Simulation summary

Task: estimate the r²SCAN result for Ta3TiRu4Ni4Pt4 (space group Immm).
Answer: formation energy from the elements -0.52 eV per atom

Task: estimate the r²SCAN result for the (10-10) surface of Pd6AlSn2 (space group P-62m) (18.2 Å film).
Answer: γ_surf 1.28 J m-2

Task: estimate the HSE result for the La6Ru2Zn (010) surface (space group C2/m) (thickness t = 7.8 Å).
Answer: theoretical band-gap energy 0.00 eV

Task: estimate the r2SCAN+rVV10 result for the Mg4Rh3Cu (100) surface (space group I4/mmm) (thickness t = 4.4 Å).
Answer: density of states within about 0.2 eV of the Fermi energy 0.743 states/eV per atom

Q: What does r2SCAN+SOC give for the SrLa2S2F4 (100) surface (space group I4/mmm) (thickness t = 4.0 Å)?
A: The E_vac − E_CBM is 1.97 eV.

Q: What does PET-OMat-S (machine-learned potential) give for a neutral selenium interstitial (Se_i) in Rb2Ag2ZrSe2Te2 (space group C2) (36-atom supercell, referenced to the pure elements)?
A: The E_form is 0.40 eV.

Task: estimate the r²SCAN result for a neutral aluminum antisite on the tellurium site (AlTe) (site 2 of 2) in SrAl2Te4 (space group Cccm) (supercell size: 28 atoms).
Answer: net spin magnetisation per cell 1 μB and maximum atom-resolved spin moment 0.233 μB

Q: What does r2SCAN+D3(BJ) give for cinnabar-type mercury selenide?
A: The theoretical width of the largest electronic gap close to EF is 1.118 eV and the theoretical occupied-unoccupied gap is 1.118 eV.
Experiment gives HgSe (F-43m) a band gap of 0.0 eV (zero-gap material).